Simulation summary

1. bare Si0.5Ge0.5(100), with buckled dimers (p(2×2)), surface Si atom (bonded to 2 Si and Ge, and to O of the adsorbate; 0.7 Å below the adsorbate-free surface's top heavy atom) beside intact adsorbed HCOOH, coverage 0.82 per nm²: r2SCAN+rVV10 (remark: one random arrangement of the alloy) smallest bonded Si–Si distance 2.35 Å, maximum Si–Si bond length 2.36 Å, interatomic distance between bonded Si and Ge atoms 2.49 Å, bond length between surface Si and adsorbate O 1.83 Å
2. HfSiO4 (I41/amd), Co on Hf's site, net spin 6 μB at charge +1 and 5 μB at charge 0: HSE06 (remark: the same atoms are lower as another defect; the spin is unsure; the carrier changes its orbital on the way; a real capture probably passes through an excited state; from an extrapolated curve; such barriers missed their lab check, and real ones can be far lower) classical hole capture barrier at charge 0 from the configuration coordinate diagram 0.14 eV, Marcus barrier for hole capture in charge state 0 0.15 eV
3. bare GaAs (110) substrate, surface As atom (bonded to 3 Ga, and to F of the adsorbate; 0.4 Å below the adsorbate-free surface's top heavy atom) beside reacted XeF2 (split into Xe (with no bond to the surface), F (on Ga) and F (on As)), at a coverage of 0.74/nm²: HSE06 ΔSCF on r2SCAN+rVV10 geometries (remark: its lab check passed, but had no case like this; other products may be lower) EB(As 3d5/2) − EB(substrate As 3d5/2) 1.39 eV
4. gas-phase protolysis Ta((CH3)3CN)(N(CH3)2)3 + HCOOH → Ta((CH3)3CN)(N(CH3)2)2(HCOO) + HN(CH3)2: ωB97X-D3(BJ) ΔS_rxn at 298 K and 1 bar -2.8 J/(mol K), change in zero-point energy on reaction 5.1 kJ/mol
5. perovskite BaZrO3 with 1 Mg for Zr and 1 O vacancy in 8 formula units, lowest arrangement found, stress-free, space group Cm: PBEsol (remark: not checked against measurements) lowest zone-centre optical mode frequency (39-atom cell, LO–TO splitting neglected) 29 cm⁻¹, highest optic-mode wavenumber at the Brillouin-zone centre (cell of 39 atoms, LO–TO splitting omitted) 804 cm⁻¹
6. the reaction CH3OH* → CH2OH* + H* on Ru(10-15) precovered with 8.9 CO per nm², 1.35 nm² cell: rev-vdW-DF2 (remark: this method missed its lab check on clean surfaces' barriers; the barrier may be too high, as the path starts above the reactants' lowest state; the layer rearranges into a higher form than its reference, and a lower one may exist; the search may have missed a lower arrangement of the layer) transition-state energy relative to the adsorbed reactant 0.79 eV, Ea of the reverse step, with the products adsorbed apart as the reference 0.62 eV, ΔETS relative to the clean surface (gas-phase reference for both) 0.44 eV
7. *CH₂OH → *HCHO + *H on NiAl(100) (Al-terminated): rev-vdW-DF2 (remark: this method missed its lab check) transition-state energy relative to the adsorbed reactant 0.45 eV
8. amorphous In-Ga-Zn oxide (In:Ga:Zn = 3:1:1), O atom (bonded to 1 In and 2 Ga; 2.47 Å from the defect) at an O vacancy holding one H (charge -1; as H on metal; the missing O was bonded to 2 In and 1 Ga; nearest metals In at 2.0 Å, Ga at 2.2 Å, In at 2.3 Å, In at 3.4 Å and Ga at 3.6 Å): HSE06 on r2SCAN geometries (remark: such values missed their lab check; a learned potential made the glass; metals trap two of the electrons, and in HSE06 such forms are almost never as stable as charge +1) ¹⁷O QCC (C_Q) 4.14 MHz
9. germanium, V_Ge–In_Ge, net magnetization 0 μB (q = -1), 1 μB (q = -2): HISS (remark: it has rearranged away from the named sites; the spin is unsure; such values missed their lab check) E_rel (q = -1, from the q = -2 geometry) 0.02 eV, Huang–Rhys factor on the q = -1 potential energy surface, starting from the q = -2 structure 1.2, ħω_eff, charge state q = -1, along the -1/-2 configuration coordinate 18 meV, E_rel (q = -2, from the q = -1 geometry) 0.02 eV, Huang–Rhys factor on the q = -2 potential energy surface, starting from the q = -1 structure 1.3, ħω_eff, charge state q = -2, along the -1/-2 configuration coordinate 18 meV
10. alpha-alumina (R3̄c, no. 167), Cr_Al defect, defect charge -1, spin magnetic moment 4 μB: r2SCAN + T-matrix (remark: not checked against measurements; the defect's scattering is probably a little low; a charged defect's resonance can depend on the cell's size; leaves out scattering by the defect's spin or reorientation) lowest resonance frequency of phonon scattering from scattering phase shifts, sharp and broad resonances alike 4.2 THz
11. rutile GeO₂ (P42/mnm) containing 7.5×10²⁰ cm⁻³ substitutional Hf on Ge sites (2.08% site fraction), neutral dopants on a regular lattice, r2SCAN cell of the dopant-free crystal, SOC off: r²SCAN (remark: the same calculation in HSE06 missed its lab check) calculated doped-minus-undoped band gap difference using the host-like band edges 0.109 eV
12. gas-phase protolysis Rh(hfac)(CO)2 + (CH3)3CNH2 → Rh((CH3)3CNH)(CO)2 + Hhfac, Hhfac: hexafluoroacetylacetone (enol), hfac: hexafluoroacetylacetonate: ωB97X-D3(BJ) ΔS_rxn at 298 K and 1 bar 28.8 J/(mol K), change in zero-point energy on reaction -2.0 kJ/mol
13. pristine (1̄11) facet of m-ZrO₂, surface O atom (bonded to 3 Zr, and to Zr of the adsorbate; 0.3 Å below the adsorbate-free surface's top heavy atom) beside intact adsorbed ZrCp(NMe2)3, at a coverage of 0.75/nm²: r2SCAN+rVV10 shortest O–Zr bond 2.24 Å, longest O–Zr bond 2.40 Å, bond length between surface O and adsorbate Zr 2.13 Å
14. β-Si3N4(0001) with 6.0 NH2 and 6.0 NH per nm², reaction N-H* + N-Al(NH2)2* → (N)2Al(NH2)* + NH3 (condensation; following N-H* + AlMe3 → N-AlMe2* + CH4 and then N-AlMe2* + NH3 → N-AlMe(NH2)* + CH4 and then N-AlMe(NH2)* + NH3 → N-Al(NH2)2* + CH4; the grafted Al is bonded to one N and two NH2 of the surface), 1.50 nm² cell: transition-state theory on HSE06-D3(BJ)//r2SCAN+rVV10 (remark: not checked against measurements; the products lie above the transition state) log10 of the barrier-crossing rate constant (k in s⁻¹) at 100 °C 6.4, log10 of the barrier-crossing rate constant (k in s⁻¹) at 200 °C 7.8, log10 of the barrier-crossing rate constant (k in s⁻¹) at 300 °C 8.7, log10 of the barrier-crossing rate constant (k in s⁻¹) at 400 °C 9.4
15. amorphous SiO₂ with a surface OH density of 4.1 nm⁻², reaction O-H* + SiH3Cl → O-SiH3* + HCl (first ligand exchange), lateral cell size 1.45 nm²: HSE06-D3(BJ)//r2SCAN+rVV10 (remark: one patch of a glass that a learned potential made) calculated thin-slab band gap including surface states before the reaction 7.32 eV, highest occupied level of the slab relative to the vacuum level before the reaction -9.09 eV, E_LUMO of the slab vs. vacuum (before the step) -1.78 eV, calculated energy gap of the thin slab including surface states at the reaction's saddle point 6.12 eV, calculated thin-slab band gap with surface states for the product surface after any gaseous product has desorbed 7.24 eV, highest occupied level of the slab relative to the vacuum level after the reaction and removal of any gaseous product -8.68 eV
16. a shorted capacitor of monoclinic (P21/c) HfO2 (001) between Ir(110) electrodes, 8 cation planes thick, clamped to the polar phase's lattice, twofold axis a along the polar phase's long axis, fcc Ir strained to fit the film, abrupt single-domain model: LDA on r2SCAN+rVV10 geometries (remark: the same calculation in HSE06 missed its lab check) mean electron SBH of the two contacts 1.75 eV, p-type SBH (average of both contacts) 2.24 eV